Q: What does DFT-HSE06 give for a substitutional Sn impurity at the Ga site (Sn_Ga) in wurtzite gallium mononitride (most favourable atomic arrangement for each defect charge) (remark: not checked against measurements)?
A: The V_rel (q = +1, EF = VBM) is 6.7 Å^3, the relaxation volume of the defect with charge +1, electron chemical potential at the CBM is 12.8 Å^3, the dE_f/dε_∥ ((001) biaxial strain, tension positive, charge state +1, EF = E_VBM) is -156 meV/% and the ∂E_form/∂ε for [100] uniaxial loading with free lateral relaxation, tensile strain positive, charge +1, Fermi energy at the VBM is -53 meV/%.

Task: estimate the optB88-vdW//rev-vdW-DF2 result for the ring species cyclo[CH2CH2CH2CH2CH2CH2CHCH] adsorbed on Si-terminated PtSi(011), axes ordered b < a < c (remark: the same calculation in rev-vdW-DF2 missed its lab check).
Answer: chemisorption or physisorption energy (negative if bound) -1.91 eV and formation energy with CH4(g) and H2(g) as reference states 4.92 eV